With r2SCAN, we obtain for CdTcO₄Cl (C2/m) a formation energy of -1.46 eV/atom.